DFT results

| Crystal | Space group | Theory | Formation energy from the elements [eV atom⁻¹] |
|---|---|---|---|
| As3 Ga1 In4 Sb2 | R3m | GGA-PBEsol | -0.14 |